First-principles data

## InGaNSb [R3m], (11-20) slab, 3.9 Å thick layer
GGA-PBEsol results
E_vac − E_CBM: 3.65 eV

## ordered Cd0.8Hg0.2S [R3m], (11-20) slab, 4.1 Å thick layer
GGA-PBEsol results
E_vac − E_CBM: 3.98 eV

## ordered Si0.5Sn0.5 [F-43m], (110) slab, film thickness: 4.3 Å, termination: H
RPBE results
E_vac − E_CBM: 2.80 eV

## ordered GaSe0.5S0.5 [P63mc], 2D form, 4-layer
GGA-PBE results
remark: doubtful
E_vac − E_CBM: 4.73 eV

## ordered GeSe0.5Te0.5 [Cm], (010) slab, 12.1 Å thick layer
r²SCAN results
E_vac − E_CBM: 4.15 eV

## K3P [P63/mmc], (0001) slab, 4.9 Å thick layer
GGA-PBEsol results
E_vac − E_CBM: 1.66 eV

## zinc-blende GaN [F-43m], (110) slab, 4.8 Å thick layer
HSE06@PBE results
E_vac − E_CBM: 4.03 eV
lab value: GaN (P63mc): electron affinity = 4.1 eV

## GeSc2SeTe3 [Imm2], (010) surface, 11.6 Å film
HSE results
E_vac − E_CBM: 3.87 eV

## zinc-blende Sn0.5Ge0.5, (110) slab, film thickness: 6.5 Å, termination: H
GGA-PBE results
E_vac − E_CBM: 3.41 eV

## wurtzite InP, (11-20) slab, 4.2 Å thick layer
vdW-DF-cx results
E_vac − E_CBM: 3.52 eV
lab value: InP (F-43m): electron affinity = 4.4 eV (approximate value)

## wurtzite LiBr, (10-10) slab, 14.3 Å thick layer
GGA-PBE results
E_vac − E_CBM: 2.12 eV

## MoSeTe [P-3m1], 2D form, number of layers: 1
GGA-PBE results
remark: doubtful
E_vac − E_CBM: 3.45 eV